Computed values

Ba4BiTe2Br [I4/mmm]; r²SCAN+D4; hole mass (harmonic mean over directions): 0.363 m_e
Lu5Co4Cu [P4/mmm]; DFT (PBEsol); net magnetic moment: 0.04 μB/atom
Ca2PdAgP2 [P-6m2]; rVV10; volume: 21.0 Å³/atom
Ba3LaO4 [C2/m], -1.5% (001) biaxial strain; HISS; density of states within about 0.2 eV of the Fermi level: 0.208 states/eV per atom; energy relative to the unstrained cell: 4.765 meV/atom; mean in-plane stress, positive in tension: -2.690 GPa
Fr6S2IBr [P-6m2]; hybrid DFT (HSE06); formation energy: -1.20 eV/atom
Pt2Mo-type MoNi2, -4.5% (001) biaxial strain; PET-OMAD-S (machine-learned potential); lowest optical phonon at the zone centre (negative if imaginary): 199.1 cm⁻¹
MoF3 [R-3c]; hybrid DFT (HSE06) (remark: not the ground state); calculated band gap: 3.29 eV
Ba2ZnO3 [Immm]; DSH; calculated smallest direct gap: 4.680 eV
BeZn5S4Te2 [Cm]; PBEsol+D3(BJ); mean electron effective mass: 0.16 m_e
Mg4ZnS3Se2 [R3m]; hybrid DFT (HSE06); calculated band gap: 3.27 eV
ZrPtPb [F-43m], with the lattice vectors of ZrPtSn; DFT (r2SCAN); mean distance to the nearest neighbour: 2.762 Å; mean distance from the Pb site to its 4 nearest neighbours: 2.762 Å
ordered AlAs0.25Sb0.75 [P3m1]; DFT (PBEsol); formation energy: -0.17 eV/atom
MgAl2SeS2Te [P1]; DFT (r2SCAN); lowest optical phonon at the zone centre (negative if imaginary): 79.31 cm⁻¹; mean electronic relative permittivity: 4.904; long-wavelength refractive index (mean over directions): 2.215
LiPdGa2 [Fm-3m]; DFT (r2SCAN); electrons' mean free path at 300 K: 11.17 nm
Rb2TeO4 [I4/mmm]; DFT (PBEsol) (remark: doubtful: two programs disagree under PBEsol); static dielectric constant: 16.3
Ti2W2C3 [Imm2]; DFT-LDA; density of states within about 0.2 eV of the Fermi level: 0.426 states/eV per atom